DFT results

Calculations on the reaction RuO(dmpd)* → Ru(dmpd)* + O* on Ru(0001) (dmpd: 2,4-dimethylpentadienyl) with RPBE//rev-vdW-DF2 (remark: the barrier may be far too high, as the path may not begin at the reactant's lowest pose) yield an intrinsic activation energy of the surface step, from the adsorbed reactant of 0.10 eV.
With rev-vdW-DF2, we obtain for the elementary step cyclo[CH2CH2CH2CH2CHCH]* → cyclo[CH2CH2CH2CHCHCH]* + H* on the Ir(111) surface (remark: this method missed its lab check) an intrinsic activation energy of the surface step, from the adsorbed reactant of 0.34 eV and an E_a,app (from the gas-phase reactant) of -1.03 eV.
With rev-vdW-DF2, we obtain for the decomposition of adsorbed SiI2OCH(CH2N(CH3)2)(CH3) to adsorbed SiIOCH(CH2N(CH3)2)(CH3) and an adsorbed iodine atom on the silicon-terminated (111) surface of NiSi2 (remark: this method missed its lab check) an intrinsic activation energy of the surface step, from the adsorbed reactant of 0.57 eV.
Calculations on the reaction Mo(OH)* → MoO* + H* on Mo(111) with optB88-vdW//rev-vdW-DF2 (remark: the same calculation in rev-vdW-DF2 missed its lab check) yield an intrinsic activation energy of the surface step, from the adsorbed reactant of 1.07 eV.
With optB88-vdW//rev-vdW-DF2, we obtain for the splitting of adsorbed MoF5 into adsorbed MoF4 and one fluorine adatom on the silicon-terminated (10-11) plane of hexagonal MoSi2 (remark: the same calculation in rev-vdW-DF2 missed its lab check; the surface itself rearranges; it probably has a faster way to split; further bonds break past the saddle) an intrinsic activation energy of the surface step, from the adsorbed reactant of 0.16 eV and an E_a,app (from the gas-phase reactant) of -2.30 eV.
Calculations on the reaction Rh(acac)* → Rh* + acac* on Rh(211) (acac: acetylacetonate) with RPBE//rev-vdW-DF2 yield an intrinsic activation energy of the surface step, from the adsorbed reactant of 0.63 eV.
With r2SCAN+rVV10//rev-vdW-DF2, we obtain for the reaction Rh(acac)3* → Rh(acac)2* + acac* on Al/Rh-terminated RhAl(110) (acac: acetylacetonate) (remark: the same calculation in rev-vdW-DF2 missed its lab check; DFT didn't follow the whole path) an intrinsic activation energy of the surface step, from the adsorbed reactant of 0.51 eV and an E_a,app (from the gas-phase reactant) of -0.87 eV.
Calculations on cyclo[CH(SiH)CHCHCHCH]* → cyclo[CH(Si)CHCHCHCH]* + H* on Si-terminated PtSi(011) (b < a < c) with rev-vdW-DF2 (remark: this method missed its lab check) yield an intrinsic activation energy of the surface step, from the adsorbed reactant of 0.49 eV.
With rev-vdW-DF2, we obtain for the decomposition of chemisorbed or physisorbed CH3CNCH2 to surface-bound CH3CNCH and H on Al/Ir-terminated IrAl(110) (remark: this method missed its lab check) an intrinsic activation energy of the surface step, from the adsorbed reactant of 0.46 eV.
With rev-vdW-DF2, we obtain for the reaction cyclo[CH(SiH)CHCHCHCH]* → (Cp)* + SiH* on Si-terminated C49-TiSi2(021) (axes a < c < b) (remark: this method missed its lab check) an intrinsic activation energy of the surface step, from the adsorbed reactant of 0.58 eV.
Calculations on Mo(NH2)F6* dissociation to MoF6* + NH2* on β-Mo2N(001) (Mo/N termination) with RPBE//rev-vdW-DF2 (remark: the barrier may be too low, as DFT didn't follow the whole path) yield an intrinsic activation energy of the surface step, from the adsorbed reactant of 0.30 eV.
With optB88-vdW//rev-vdW-DF2, we obtain for CHNH* → CH* + NH* on Al/Sc-terminated Al3Sc(111) (remark: the same calculation in rev-vdW-DF2 missed its lab check) an intrinsic activation energy of the surface step, from the adsorbed reactant of 0.68 eV.
With rev-vdW-DF2, we obtain for the elementary step CH3NC* → CH3N* + C* on the Al-terminated (110) surface of γ-phase TiAl (remark: this method missed its lab check) an intrinsic activation energy of the surface step, from the adsorbed reactant of 0.81 eV.
Calculations on CH3CH2CHC(a) → CH3CHCHC(a) + H(a) on the Al-terminated (110) face of Al3Ti with RPBE//rev-vdW-DF2 yield an intrinsic activation energy of the surface step, from the adsorbed reactant of 1.21 eV.
Calculations on the reaction SiOC(CH3)(CHC(CH3)(O))* → acac* + Si* on Si-terminated MnP-type RhSi(011) (axes b < a < c) (acac: acetylacetonate) with RPBE//rev-vdW-DF2 yield an intrinsic activation energy of the surface step, from the adsorbed reactant of 0.54 eV.
Calculations on the Cu(111) surface reaction cyclo[CH2CH2CH2CHCH2CH2CHCH]* → 1,5-cyclooctadiene* + H* (cod: 1,5-cyclooctadiene) with optB88-vdW//rev-vdW-DF2 (remark: the same calculation in rev-vdW-DF2 missed its lab check) yield an intrinsic activation energy of the surface step, from the adsorbed reactant of 0.71 eV.
With optB88-vdW//rev-vdW-DF2, we obtain for *CH2CCHC → *CHCCHC + *H over Ni(111) (remark: the same calculation in rev-vdW-DF2 missed its lab check) an intrinsic activation energy of the surface step, from the adsorbed reactant of 0.73 eV.
Calculations on the surface reaction CH3CNHCH2* → CH3CNCH2* + H* on the Ni-terminated δ-Ni2Si(100) surface (axes b < a < c) with RPBE//rev-vdW-DF2 yield an intrinsic activation energy of the surface step, from the adsorbed reactant of 1.43 eV.
With rev-vdW-DF2, we obtain for *CoH(PF3)3 → *CoH(PF3)2 + *PF3 on the Si-terminated (111) facet of CoSi2 (remark: this method missed its lab check) an intrinsic activation energy of the surface step, from the adsorbed reactant of 0.84 eV.
Calculations on the decomposition of chemisorbed or physisorbed AlF2I to surface-bound AlFI and F on Al/Ni-terminated NiAl(110) with r2SCAN+rVV10//rev-vdW-DF2 (remark: the same calculation in rev-vdW-DF2 missed its lab check; a bond is so stretched that an adsorbate may be little more than its pieces; the top lies below the separated reactants or products) yield an intrinsic activation energy of the surface step, from the adsorbed reactant of 0.94 eV.
Calculations on the reaction Al(Me-amd)(CH3)2* → Al(Me-amd)(CH3)* + CH3* on Co(0001) (Me-amd: N,N'-dimethylacetamidinate) with optB88-vdW//rev-vdW-DF2 (remark: the same calculation in rev-vdW-DF2 missed its lab check; an earlier saddle may be higher; only an estimate, as no saddle converged) yield an intrinsic activation energy of the surface step, from the adsorbed reactant of 0.56 eV and an E_a,app (from the gas-phase reactant) of -1.18 eV.
Calculations on the reaction CH3CCHCCH2* → CH3CCHCCH* + H* on Co/Si-terminated CoSi(100) with RPBE//rev-vdW-DF2 yield an intrinsic activation energy of the surface step, from the adsorbed reactant of 0.31 eV.
With RPBE//rev-vdW-DF2, we obtain for the surface reaction cyclo[CH2CH2CH2CHCH]* → cyclo[CH2CH2CHCHCH]* + H* over the Al-terminated (100) plane of RuAl an intrinsic activation energy of the surface step, from the adsorbed reactant of 0.96 eV and an E_a,app (from the gas-phase reactant) of 0.75 eV.